Computed values

1. the gas-phase dissociation BCl3(OH2) → BCl3 + H2O: CCSD(T)//ωB97X-D3(BJ) (remark: not checked against measurements) bond dissociation energy at 0 K 0.20 eV
2. Ti grain-boundary diffusion in the (10-11)[1-210] symmetric tilt GB of HCP Ru: r2SCAN meta-GGA (remark: this method missed its lab check) activation energy including any defect formation (along [1-210]) 3.74 eV, activation energy including any defect formation (along [10-1-2]) 4.43 eV, activation energy in the easiest direction minus the bulk's -1.32 eV, activation energy in the easiest direction minus the bulk's, plus the segregation energy -1.57 eV
3. the aqueous cleavage of the Ge-O bond of Ge(OH)3-OGe(OH)3 (a cluster model of GeO2) by HCl, 3 further explicit waters, etchant at 1 mol/L, its parts already together, associative path: r²SCAN-D4/SMD//B3LYP-D4 (remark: this method missed its lab check) Gibbs energy of the reactant complex relative to the separated reactants (25 °C) -0.2 kJ/mol, Gibbs energy of the first intermediate relative to the separated reactants (adduct, 25 °C) 15.4 kJ/mol, Gibbs energy of the second intermediate relative to the separated reactants (adduct, 25 °C) 12.6 kJ/mol, Gibbs energy of the third transition state relative to the separated reactants (Ge-O breaks, 25 °C) 24.2 kJ/mol, Gibbs energy of the product complex relative to the separated reactants (25 °C) 7.0 kJ/mol
4. H in the fcc-Cu Σ9(111)/(-1-15)[1-10] asymmetric tilt GB, 1 solute atom per 1.00 nm²: r2SCAN meta-GGA (remark: this method missed its lab check) segregation energy from an interstitial site in bulk Cu (negative if bound) (most stable site) -0.12 eV
5. GaN in the sodium chloride structure with Mg occupying 12.5% of the cation positions and 4.17% of the N positions left vacant to balance the charge, relaxed lattice parameters and positions (zero stress), one Ga42Mg6N46 SQS, no configurational averaging: HSE06 on r²SCAN+rVV10 geometries (remark: the same calculation in r2SCAN+rVV10 missed its lab check) energy relative to the wurtzite phase 662.8 meV per formula unit
6. B3 AlAs, C_{Al}, N_defect = 1e20 cm^-3, charge state -1, free-carrier scattering omitted: PBEsol (partly with r²SCAN force constants) + T-matrix and Boltzmann transport (remark: the same calculation in r2SCAN missed its lab check on dopants that give free carriers; the defect's scattering is probably a little low; from a small supercell, whose images affect the defect strongly) mean phonon-defect scattering rate from the force-constant change alone (0.5 THz) 0.043 ns⁻¹, mean phonon-defect scattering rate from the force-constant change alone (1 THz) 0.80 ns⁻¹, mean phonon-defect scattering rate from the force-constant change alone (1.5 THz) 5.3 ns⁻¹, mean phonon-defect scattering rate from the force-constant change alone (2 THz) 24 ns⁻¹, mean phonon-defect scattering rate from the force-constant change alone (3 THz) 33 ns⁻¹, mean phonon-defect scattering rate from the force-constant change alone (4 THz) 26 ns⁻¹
7. α-cristobalite SiO2(101), θ(F) = 4.9 nm⁻², etch step (*O)2SiF2 + F(g) → (*O)SiF3 + *O• (F• breaking the Si-O back bond, from the Si side; once the site has reacted with 1 HF), surface unit cell of 1.63 nm²: r²SCAN+rVV10 (remark: not checked against measurements) adsorption energy before reaction (negative if bound) -0.14 eV, reaction energy (from the separated reactants to the product) -0.87 eV, reaction energy (from the separated reactants to the product, at the best site found) -1.07 eV
8. gas-phase reaction Be(OMe)2 → BeH(OMe) + HCHO: r²SCAN-D4//PBE0-D3(BJ) (remark: not checked against measurements) reaction enthalpy at 298 K 225.8 kJ/mol
9. polar orthorhombic (Pca21) Hf0.5Zr0.5O2 with W on 12.5% of the cation sites and compensating vacancies on 6.25% of the cation sites, stress-free, one quasi-random Zr14Hf12W4O64 cell, uniform polarization reversal with oxygen crossing the cation planes, through Pbcm: r²SCAN+rVV10 (remark: the polar phase is strongly distorted; the band's highest image may be no saddle) volume per cation site (at the transition state) 32.76 Å³, computed band gap (at the transition state) 2.29 eV
10. gaseous InCl(PH3), name: chloro(phosphine)indium: ωB97M-V without VV10//ωB97X-D3(BJ) dipole moment 3.29 D
11. C + Pt system (two neutral atoms in free space), most stable electronic state found within the spin-unrestricted approach: scalar-relativistic r²SCAN net number of unpaired spins (0.2 Å apart) 2, net number of unpaired spins (0.25 Å apart) 2, net number of unpaired spins (0.3 Å apart) 2, net number of unpaired spins (0.35 Å apart) 2, net number of unpaired spins (0.4 Å apart) 2, net number of unpaired spins (0.45 Å apart) 2
12. 1,5-cyclooctadiene adsorbed on hydroxylated α-Al2O3(0001), with 15.3 bridging OH per nm², adsorbed without dissociation, 0.73/nm²: RPBE-D3//r²SCAN+rVV10 (remark: not checked against measurements) adsorption energy (negative if bound) -0.79 eV
13. Si3Ge:P (host space group P-4m2, [P] = 7.5×10²⁰ cm⁻³, 6.25% of Ge sites), ordered alloy, periodically repeated neutral dopants, lattice constants fixed at the undoped r2SCAN values, no SOC: HSE06 on r²SCAN geometries (remark: not checked against measurements) number of free electrons per dopant 1, computed band gap of the undoped host 0.908 eV
14. freestanding (001)-oriented rutile TiO2 (P42/mnm) film 10 cation layers thick, 2×2 surface unit cell, area 84 Å², NH3 adsorbed on both sides, 2 on each: one-shot HSE06 on r²SCAN+rVV10 orbitals and geometries (remark: this method missed its lab check; sensitive to the arrangement of H; the k-mesh can miss a band edge) ionisation energy (from the bulk band edge, mean of both faces) 6.04 eV
15. amorphous In2O3, In atom (bonded to 5 O; 3.89 Å from the defect) at interstitial H (charge +1; as a hydroxyl; nearest metals In at 2.7 Å, In at 2.7 Å, In at 2.7 Å, In at 2.8 Å and In at 2.9 Å): r2SCAN meta-GGA (remark: not checked against measurements; a learned potential made the glass; without the cell's charged background, about 0.2 eV higher per unit of positive charge; with the core hole its sign may differ) initial-state In 1s binding-energy shift (relative to its element's mean in the defect-free film) 0.12 eV, initial-state In 1s binding-energy shift (relative to the same atom without the defect) 0.07 eV
16. cubic Y2O3 (Ia-3), N_{O}, most favourable atomic arrangement for each defect charge: HSE06 hybrid DFT (remark: the supercell may bias an open shell's anisotropy; not checked against measurements) lowest principal value of the elastic dipole (positive if it expands the crystal) (charge +2, Fermi level at the valence band top) -0.2 eV, middle principal value of the elastic dipole (positive if it expands the crystal) (charge +2, Fermi level at the valence band top) 4.7 eV, highest principal value of the elastic dipole (positive if it expands the crystal) (charge +2, Fermi level at the valence band top) 10.9 eV